Calculated properties

Calculations on CsCdSbSe3 (Cc, monoclinic) with r2SCAN+rVV10 yield an indirect-exciton binding energy E_b with phonon screening included of 0.0578 eV, a binding energy of the lowest excitonic state corrected for screening by lattice polarisation of 0.0578 eV, a lowest-exciton radius r_exc including lattice polarization of 11.3 Å, an energy below which phonons contribute 90% of the ionic screening of 27 meV and a fraction of the lowest exciton's binding energy lost to lattice screening of 46 %.
Calculations on CsHgSbSe3 (Cc, monoclinic) with r2SCAN+rVV10 yield an indirect-exciton binding energy E_b with phonon screening included of 0.0431 eV, a binding energy of the lowest excitonic state corrected for screening by lattice polarisation of 0.0431 eV, a lowest-exciton radius r_exc including lattice polarization of 14.3 Å, an energy below which phonons contribute 90% of the ionic screening of 25 meV and a fraction of the lowest exciton's binding energy lost to lattice screening of 48 %.